{"formula": "AlEt3 adsorbed on bare β-Si3N4(0001)", "case": "coverage 0.67 per nm², reacted: split into Al (on N) and 3 × C2H5 (on Si), 3 Al-C bonds opened", "xc": "RPBE-D3//r2SCAN+rVV10", "remark": "not checked against measurements; counts from the monomer, though the vapour can be largely dimers; the surface is metastable, as it has a lower form; other products may be lower", "reactive adsorption energy from the gas (negative if exothermic) [eV]": -7.38}
{"formula": "H2 on unpassivated, bare Pd(111)", "case": "coverage 0.95 per nm², reacted: split into 2 × H (on Pd), 1 H-H bond opened", "xc": "r2SCAN+rVV10", "remark": "this method missed its lab check; other products may be lower", "reactive adsorption energy from the gas (negative if exothermic) [eV]": -1.38}
{"formula": "HCOOH/monoclinic HfO2(001) adsorption system, bare surface", "case": "coverage 0.95 per nm², reacted: split into CHO2 (on Hf) and H (on O), 1 O-H bond opened", "xc": "HSE06-D3//r2SCAN+rVV10", "remark": "the surface is metastable, as it has a lower form; other products may be lower", "reactive adsorption energy from the gas (negative if exothermic) [eV]": -3.39}
{"formula": "ZnEt2 adsorbed on fluorinated rutile SnO2(110), with 4.7 terminal F and 4.7 bridging F per nm²", "case": "coverage 0.78 per nm², reacted: its Zn on 2 F and 1 O, rearranged, and in the adsorbate 2 Zn-C bonds opened and 1 Zn-H and 1 C-C bonds formed", "xc": "RPBE-D3//r2SCAN+rVV10", "remark": "not checked against measurements; electrons probably enter the slab's conduction band, so it's sensitive to the cell and method; depends on the slab's thickness; other products may be lower", "reactive adsorption energy from the gas (negative if exothermic) [eV]": -2.52}